First-principles data

Calculations on the (110) face of quadruple perovskite Mn₄Cu₃CeO₁₂ (slab: large) with RPBE yield an adsorption energy of H by RPBE of -1.32 eV, an adsorption energy of Cl by RPBE of -0.15 eV and an adsorption energy of H less that of Cl by RPBE of -1.18 eV.
Calculations on the (001) surface of Th2Rh2Pt4Ga [C2/m] with RPBE yield an adsorption energy of H by RPBE of -0.11 eV, an adsorption energy of CH3 by RPBE of 1.25 eV and an adsorption energy of H less that of CH3 by RPBE of -1.36 eV.
With RPBE, we obtain for the (001) face of Ni₃CoCa₂Si₄ [P4̄m2, no. 115] (slab: large) an adsorption energy of H by RPBE of -0.23 eV, an adsorption energy of N by RPBE of -0.97 eV and an adsorption energy of H less that of N by RPBE of 0.73 eV.
Calculations on the (001) surface of Ni2SnTe2Se [P21] with RPBE yield an adsorption energy of H by RPBE of 0.24 eV, an adsorption energy of CO by RPBE of -0.56 eV and an adsorption energy of H less that of CO by RPBE of 0.80 eV.